Simulation summary

Crystal  Symmetry  Theory  Result
TlNi₂GeO₃(AsO₄)  R-3  r2SCAN+U  volume 13.0 Å³ per atom
AuTi₁₅O₃₂  P-1  r2SCAN meta-GGA  energy of formation -3.08 eV per atom